Mg₂HgSeTe₂ [No. 119], biaxial ε_∥ = +3.6%, (001) plane | PET-MAD-S 1.6 (machine-learned potential) | strain energy E_s: 8.990 meV per atom | half-trace of the in-plane stress tensor (compression negative): 1.291 GPa
BaPtP (barium platinum phosphide) [No. 198], -3% uniaxial strain parallel to [111] | PET-OMAD-S (machine-learned potential) | strain energy E_s: 6.390 meV per atom | axial stress under uniaxial loading (tensile positive): -2.918 GPa
AlN (aluminum nitride), +2% uniaxial strain parallel to [11-20] | DFT (r2SCAN) | strain energy E_s: 4.311 meV per atom | axial stress under uniaxial loading (tensile positive): 6.670 GPa
InGaAsSb [No. 25], biaxial ε_∥ = +1.2%, (001) plane | DFT (PBE) | strain energy E_s: 1.801 meV per atom | half-trace of the in-plane stress tensor (compression negative): 0.823 GPa
InGaN₂ (indium gallium nitride) [No. 8], +1.6% uniaxial strain parallel to [100] | GFN1-xTB (tight binding) | strain energy E_s: 1.255 meV per atom | axial stress under uniaxial loading (tensile positive): 1.647 GPa
MgGeN₂ (magnesium germanium nitride) [No. 156], biaxial ε_∥ = +1%, (0001) plane | PBE+D3(BJ) | strain energy E_s: 2.203 meV per atom | half-trace of the in-plane stress tensor (compression negative): 3.031 GPa
Cd₃Zn₃Se₂Te₄ [No. 156], +1% uniaxial strain parallel to [1-100] | SevenNet-0 (machine-learned potential) | strain energy E_s: 0.348 meV per atom | axial stress under uniaxial loading (tensile positive): 0.366 GPa
Hf₂Ti₅N₇ (hafnium titanium nitride) [No. 71], biaxial ε_∥ = -1.2%, (001) plane | GFN1-xTB (tight binding) | strain energy E_s: 2.639 meV per atom | half-trace of the in-plane stress tensor (compression negative): -4.910 GPa
Zr₅C₂N₃ [No. 166], biaxial ε_∥ = -0.75%, (0001) plane | PET-MAD-S 1.6 (machine-learned potential) | strain energy E_s: 1.961 meV per atom | half-trace of the in-plane stress tensor (compression negative): -3.352 GPa
Cu₂ZnSnSe₄ (CZTSe) [No. 121], biaxial ε_∥ = +1.5%, (001) plane | DFT (PBE) | strain energy E_s: 1.983 meV per atom
PbCdTe₂ (lead cadmium telluride) [No. 12], biaxial ε_∥ = -0.5%, (001) plane | MACE-MPA-0 (machine-learned potential) | strain energy E_s: 0.362 meV per atom | half-trace of the in-plane stress tensor (compression negative): -0.367 GPa
GeSn₂N₄ [No. 11], -1% uniaxial strain parallel to [001] | MACE-MPA-0 (machine-learned potential) | strain energy E_s: 0.521 meV per atom | axial stress under uniaxial loading (tensile positive): -1.082 GPa
Hf₃N₂ (hafnium nitride) [No. 160], (0001)-plane biaxial strain: +1.5%, cell clamped out of plane | DFT (PBE) (remark: doubtful) | strain energy E_s: 8.598 meV per atom
Co₃Ge₂S₂ [No. 166], +2.4% uniaxial strain parallel to [0001] | PET-OMat-S (machine-learned potential) | strain energy E_s: 4.119 meV per atom | axial stress under uniaxial loading (tensile positive): 3.877 GPa
HfSSe, sheet, isotropic in-plane strain of +2.4% | DFT (PBEsol) | strain energy E_s: 11.93 meV per atom | mean in-plane 2D stress (positive = tensile): 1.997 N/m
AuInSeTe [No. 160], +1.6% uniaxial strain parallel to [0001] | MACE-MPA-0 (machine-learned potential) | strain energy E_s: 0.653 meV per atom | axial stress under uniaxial loading (tensile positive): 0.393 GPa